clean Si(111)-2×2 with adatoms, reaction SbCl3(g) → SbCl2* + Cl* (dissociative adsorption; SbCl2 goes to the Si rest atom and Cl to the Si adatom) at an adatom and the nearest rest atom (bare Si and bare Si), 1.54 nm² cell / rev-vdW-DF2//r2SCAN+rVV10 (remark: r2SCAN+rVV10 missed its lab check on barriers; other bonds change too) / activation energy for the back reaction: 1.03 eV
V_O near the orthorhombic Hf0.5Zr0.5O2(100)/amorphous SiO2 interface, 1.8 Å into the orthorhombic Hf0.5Zr0.5O2 from interface 1, total charge +2, reaction: H in the O vacancy + H on a nearby anion → the vacancy + H2 / hybrid DFT (HSE06) (remark: one path at one site in one model; the vacancy has moved by the end; may include a change elsewhere in the stack; not checked against measurements) / barrier height for the reverse reaction: 3.21 eV
near-interface N dangling bond back-bonded to three Ga atoms in HfO2/GaN(0001), 1.2 Å into the GaN from interface 2, the N face, (000-1), of GaN against HfO2, total charge 0, reaction: N• + H2 → N-H + H / DFT (r2SCAN) (remark: one path at one site in one model; the released atom ends up bonded, not free; the products have a lower arrangement; not checked against measurements) / barrier height for the reverse reaction: 2.27 eV / reaction energy ΔE_r (E_FS − E_IS): -2.03 eV
Si-centred dangling bond with O₂Si back-bonds near the interface of SiO2 grown on Si(110), 1.4 Å into the amorphous SiO2 from interface 1, total charge 0, reaction: Si-F + H2O → Si-OH + HF / r2SCAN+rVV10 (remark: one path at one site in one model; a route with other bond changes is lower; the products have a lower arrangement; not checked against measurements) / barrier height for the reverse reaction: 0.72 eV
bare wz-ZnO(10-10) surface, reaction Hf(NEtMe)4 → Hf(NEtMe)3* + NEtMe* (dissociative adsorption), 1.34 nm² slab cell / rev-vdW-DF2//r2SCAN+rVV10 (remark: r2SCAN+rVV10 missed its lab check on barriers; a higher saddle may lie on the way; a lower path may exist; crowded by its periodic images; other bonds change too; the saddle covers only a later part of the step; the saddle covers only part of the step) / E_b,rev from an intermediate state: 0.49 eV
a-Si3N4 (NH2 areal density = 4.3 nm⁻², NH areal density = 4.3 nm⁻²), etch step (*N)2(*NH)Si(NH2) + HF(g) + NH3(g) → (*N)2SiF(NH2)···*NH2 + NH3(g) (HF adding across the Si-N back bond (to *NH), with NH3 as the proton's relay), Si with initial-state bonds to N at 1.71, 1.71, 1.81 and 1.85 Å, in a 1.16 nm² cell / RPBE//r2SCAN+rVV10 (remark: r2SCAN+rVV10 missed its lab check on barriers; a higher saddle may lie on the way; a lower path may exist; its edge-sharing tetrahedra may be unusually reactive; one patch of a glass that a learned potential made; one site of one small amorphous model; other bonds change too; the saddle covers only a later part of the step; the saddle covers only part of the step; the surface is metastable, as it has a lower form) / transition-state energy relative to the adsorbed products: 3.09 eV
model 2 of the a-HfO2/a-SiO2 interface with a nearby oxygen vacancy, 2.6 Å into the amorphous HfO2 from interface 1, total charge 0, reaction: the O vacancy + H2 → 2 H on its cations / RPBE (remark: one path at one site in one model; the products have a lower arrangement; not checked against measurements) / barrier height for the reverse reaction: 2.35 eV / reaction energy ΔE_r (E_FS − E_IS): -1.79 eV
GaAs(110) terminated by one OH per top Ga and one H per top As, etch step *Ga + *OH + HCl(g) → *Ga-Cl + H2O(g) (HCl turning OH into H2O), lateral cell area of 1.35 nm² / RPBE//r2SCAN+rVV10 (remark: not checked against measurements; a higher saddle may lie on the way; the saddle covers only a later part of the step; the saddle covers only part of the step; the surface is metastable, as it has a lower form) / E_TS − E_products(ads): 0.78 eV
O vacancy near the interface of SiO2 on a Si0.75Ge0.25(001) layer strained to the Si lattice, 5.7 Å into the amorphous SiO2 from interface 1, total charge 0, reaction: Si-Si + HCl → Si-Cl + H-Si / hybrid DFT (HSE06) (remark: one path at one site in one model; an end point may not be fully relaxed; may include a change elsewhere in the stack; more than one step, with one saddle converged; not checked against measurements) / barrier height for the reverse reaction: 2.81 eV
LiF(100) slab, ligand transfer F* + BFCl2 → Cl* + BF2Cl, which hands Cl to a top Li atom (originally bonded to 5 F), lateral cell area of 1.18 nm² / r2SCAN+rVV10 (remark: this method missed its lab check on barriers; a higher saddle may lie on the way; a lower path may exist; the saddle covers only a later part of the step; the saddle covers only part of the step) / E_TS − E_products(ads): 0.33 eV
otherwise bare GaN(10-10) surface under −1.5% biaxial strain, reaction NH3(g) + CH3* → NH2* + CH4(g) (exchange with a surface group; the molecule's H atom bonds to the surface group's C atom, and the rest of the molecule stays on the surface) at a surface Ga atom, neighbouring N site occupied by H, cell area 1.28 nm² / HSE06-D3(BJ)//r2SCAN+rVV10 (remark: not checked against measurements; a higher saddle may lie on the way; the barrier may be largely the molecule's release from another site; the saddle covers only a later part of the step; the saddle covers only part of the step) / barrier for the back reaction of the adsorbed products: 0.57 eV
a Ge dangling bond (backed by two Si and one Ge) near the interface of SiO2 on relaxed Si0.5Ge0.5(001), 0.5 Å into the Si0.5Ge0.5 from interface 2, total charge 0, reaction: Ge-H → H in one of that atom's back bonds / DFT (r2SCAN) (remark: one path at one site in one model; the products have a lower arrangement; the same calculation in HSE06 missed its lab check) / barrier height for the reverse reaction: 0.05 eV / reaction energy ΔE_r (E_FS − E_IS): 1.36 eV
(110)-oriented In0.5Ga0.5As with a clean surface, etch step *InCl2 + Cl2(g) → *InCl2-Cl + Cl (on 1 As and 1 In), where Cl is shared with In (Cl2 splitting its Cl-Cl bond; once the site has reacted with 2 Cl2), lateral cell area of 1.46 nm² / rev-vdW-DF2//r2SCAN+rVV10 (remark: not checked against measurements; a barrierless path may exist; a lower path may exist; a surface atom is also pulled from its site; the alloy is an ordered stand-in; the reacting atom has left the lattice; the saddle may be that of another motion) / energy barrier for the back reaction: 1.45 eV
clean InAs(001)-β2(2×4), reaction Si2H6(g) → SiH3* + SiH3* (dissociative adsorption; SiH3 goes to the In atom and SiH3 to the As atom) at a threefold atom at the trench's edge and the dimer atom that it bears (bare In and bare As), 2.96 nm² cell / RPBE//r2SCAN+rVV10 (remark: r2SCAN+rVV10 missed its lab check on barriers; the path's product lies well above the lowest) / activation energy for the back reaction: 0.77 eV
Sb_2O≡Ga• centre near the interface of Al2O3 on Ga-terminated GaSb(001), 0.2 Å into the GaSb from interface 1, the upper cation-terminated (001) face of GaSb against Al2O3, total charge 0, reaction: Ga• + HF → Ga-F + H / r2SCAN+rVV10 (remark: one path at one site in one model; the released atom ends up bonded, not free; an end point may not be fully relaxed; a higher saddle may be missing; more than one step, with one saddle converged; the path dips below its end; the products have a lower arrangement; not checked against measurements) / barrier height for the reverse reaction: 0.95 eV
clean (0001) facet of α-Al2O3, ligand transfer O* + COCl2 → O-COCl* + Cl*, which hands Cl to a top Al atom (originally bonded to 3 O), lateral cell area of 1.37 nm² / ωB97M-V//r2SCAN+rVV10 (remark: not checked against measurements; includes a rearrangement of the surface; the barrier may be largely the molecule's release from another site) / energy barrier for the back reaction: 2.37 eV